[PBEsol] Al5Ga3P4As4 (#160), neutral As vacancy defect (next to 4 Al), 48-atom simulation cell (remark: doubtful: the moment doesn't fit the electron count, so bands are partly filled on this k-mesh): total magnetic moment per cell = 0.752 Bohr magnetons, highest spin moment of any atom = 0.091 Bohr magnetons
[MN15-L] γ′-AlNi3 (#221), substitutional Au on the Al site, sublattice concentration 1/8 (remark: doubtful): total magnetic moment per cell = 8.599 Bohr magnetons
[r2SCAN] wurtzite-kesterite ZnAg2SiS4, substitutional In on the Zn site, sublattice concentration 1/4: total magnetic moment per cell = 1 Bohr magnetons, highest spin moment of any atom = 0.229 Bohr magnetons
[r2SCAN] V2Sr3O8 (#166), substitutional Mo on the vanadium site, sublattice concentration 1/4: total magnetic moment per cell = 1 Bohr magnetons
[BEEF-vdW] K2NiF4-type Ca2SiO4 (I4/mmm), Ti substituting for Ca, 1 in 10: total magnetic moment per cell = 2 Bohr magnetons, highest spin moment of any atom = 1.610 Bohr magnetons
[PBEsol+U] ilmenite-type ZnTiO3 (R-3), Ni substituting for Zn, 12.5% Ni: total magnetic moment per cell = 2 Bohr magnetons, highest spin moment of any atom = 1.709 Bohr magnetons
[AK13] SnSi6C7 (#146), neutral Si vacancy defect (site 2 of 2), 28-atom simulation cell: total magnetic moment per cell = 2 Bohr magnetons, highest spin moment of any atom = 0.431 Bohr magnetons
[TASK] Cs4AuHCl2 (P2/m), Se substituting for Cl (site 1 of 2), 1 in 8: total magnetic moment per cell = 1.005 Bohr magnetons
[LDA] Cr5TlS8 (#12), neutral S vacancy defect (site 3 of 4), 28-atom simulation cell (remark: not the ground state): total magnetic moment per cell = 31.98 Bohr magnetons, highest spin moment of any atom = 3.673 Bohr magnetons
[PBEsol] La3YSc2O9 (Cm), neutral Sc vacancy (4-fold site), 45-atom cell: total magnetic moment per cell = 1 Bohr magnetons, highest spin moment of any atom = 0.541 Bohr magnetons
[PBEsol+SOC] Rb2NaHoF6 (I4/m), Cs substituting for Rb, 1 in 6 (remark: doubtful): total magnetic moment per cell = 11.65 Bohr magnetons, highest spin moment of any atom = 3.748 Bohr magnetons, largest magnitude of the atomic orbital moment μ_L = 3.052 Bohr magnetons
[LDA] scheelite-type MoSrO4 (#88), substitutional H on the O site, 2.5% H doping: total magnetic moment per cell = 1 Bohr magnetons
[HSE06] CrTi3Te8 (#166), neutral antisite Cr on the Ti sublattice, 24-atom simulation cell: total magnetic moment per cell = 8.3 Bohr magnetons, highest spin moment of any atom = 3.331 Bohr magnetons
[MS2] Cd2OsC6N6 (#162), neutral Cd vacancy defect, 30-atom simulation cell: total magnetic moment per cell = 2 Bohr magnetons, highest spin moment of any atom = 0.554 Bohr magnetons
[MGGAC] Er2Ba3O5Cl2 (#139), neutral O vacancy defect (6-fold site), 24-atom simulation cell: total magnetic moment per cell = 12 Bohr magnetons, highest spin moment of any atom = 2.972 Bohr magnetons
[r2SCAN+D3(BJ)] BaPb2C2O6F2 (R-3m), In substituting for Pb, 1 in 8: total magnetic moment per cell = 1 Bohr magnetons